DFT results

Pd8Zn2P in C2/m | r²SCAN | DOS within ~0.4 eV of EF 0.421 states/eV per atom
TaFe4Zn in F-43m | HSE (remark: doubtful) | longitudinal sound velocity vl (polycrystalline) 4.386 km s⁻¹ | speed of sound (shear waves, polycrystal) 2.061 km s⁻¹ | Debye temperature from elastic constants 286.9 K